r2SCAN+rVV10 predicts that a bilayer of boron phosphide on WSSe (Se-W-S from the bottom) with its upper layer shifted 7/12 of the cell's long diagonal from AbA Ac stacking (sites lettered from the bottom, anions in capitals, strained to a common lattice, AbA Ba is at 1/3) (remark: not checked against measurements) has an energy relative to AbA Ba stacking of -16.27 meV per unit cell, an interlayer spacing between the facing atomic planes of 3.427 Å and an electrostatic potential step (vacuum above minus below) of -553.8 mV.
optB86b-vdW predicts that a bilayer of boron phosphide on MoSSe (Se-Mo-S from the bottom) midway between AbA Ba and AbA Cb stacking (sites lettered from the bottom, anions in capitals, strained to a common lattice) (remark: not checked against measurements; sensitive to the choice of valence shells) has an energy relative to AbA Ba stacking of -5.09 meV per unit cell and an interlayer spacing between the facing atomic planes of 3.396 Å.